First-principles data

We ran r²SCAN on Sc$_{2}$CuGe$_{3}$ (space group No. 187) and found that its formation energy from the elements is -0.47 eV atom⁻¹. We ran HSE06 on AuCu$_{4}$Ag$_{2}$In$_{2}$ (space group No. 12) and found that its formation energy from the elements is -0.05 eV atom⁻¹. We ran r²SCAN on Ba2Zn4Si3GeO14 (space group Pm) and found that its formation energy from the elements is -2.56 eV atom⁻¹. When MgAuCl$_{3}$ (space group No. 148) is calculated with HSE06, the formation energy from the elements is -1.20 eV atom⁻¹. We ran OFR2 on KAuTeSe2 (space group C2/c) and found that its formation energy from the elements is -0.47 eV atom⁻¹. We ran r2SCAN+rVV10 on Cu5Al6 (space group Immm) and found that its formation energy from the elements is -0.18 eV atom⁻¹. When C$_{6}$H$_{18}$Cl$_{2}$N$_{2}$Pd (space group No. 12) is calculated with rVV10, the formation energy from the elements is -0.32 eV atom⁻¹. We ran PET-OMat-S (machine-learned potential) on Cs2PdS2 (space group Cmc21) and found that its formation energy from the elements is -0.87 eV atom⁻¹. We ran LDA on Nb2MoSe2Te4 (space group P3m1) (remark: doubtful: it includes the strain energy of another functional's geometry) and found that its formation energy from the elements is -0.47 eV atom⁻¹. When BaMgAl$_{3}$ (space group No. 119) is calculated with LDA, the formation energy from the elements is -0.23 eV atom⁻¹. When La$_{2}$V$_{2}$C$_{3}$ (space group No. 12) is calculated with rMS-RPBEl (remark: doubtful: it includes the strain energy of another functional's geometry), the formation energy from the elements is -0.34 eV atom⁻¹. When ZrNbGaC (space group No. 156) is calculated with r2SCAN+rVV10, the formation energy from the elements is -0.76 eV atom⁻¹. We ran PET-MAD-S 1.6 (machine-learned potential) on NbPd$_{2}$Au (space group No. 166) and found that its formation energy from the elements is -0.16 eV atom⁻¹. When Ca$_{3}$PtPd$_{8}$ (space group No. 166) is calculated with r2SCAN+SOC, the formation energy from the elements is -0.61 eV atom⁻¹. We ran r²SCAN on Hf$_{10}$PdPt (space group No. 12) and found that its formation energy from the elements is -0.23 eV atom⁻¹. We ran LDA on TaCo2Al (space group Fm-3m) and found that its formation energy from the elements is -0.50 eV atom⁻¹. We ran HSE06 on Hf$_{4}$TiVN$_{4}$ (space group No. 8) and found that its formation energy from the elements is -1.48 eV atom⁻¹. We ran r²SCAN on Y$_{4}$Ga$_{5}$Ge (space group No. 12) and found that its formation energy from the elements is -0.67 eV atom⁻¹. We ran r²SCAN on Sr$_{4}$SbAsBr$_{2}$ (space group No. 119) and found that its formation energy from the elements is -1.83 eV atom⁻¹. We ran mBEEF on TiIr$_{3}$SiGe (space group No. 187) (remark: doubtful: it includes the strain energy of another functional's geometry) and found that its formation energy from the elements is -0.11 eV atom⁻¹. When Pd$_{4}$B (space group No. 166) is calculated with SCAN+rVV10 (remark: doubtful: it includes the strain energy of another functional's geometry), the formation energy from the elements is -0.17 eV atom⁻¹. We ran WC on SnHg$_{3}$Se$_{2}$Te$_{2}$ (space group No. 35) (remark: doubtful: it relaxed to a cell whose proportions differ from the given one's by over 8%) and found that its formation energy from the elements is -0.18 eV atom⁻¹. When HgIn$_{4}$Sb$_{4}$Te (space group No. 160) is calculated with PET-OMat-S (machine-learned potential), the formation energy from the elements is -0.13 eV atom⁻¹. When YHf$_{2}$NbO$_{8}$ (space group No. 119) is calculated with PBEsol, the formation energy from the elements is -3.04 eV atom⁻¹.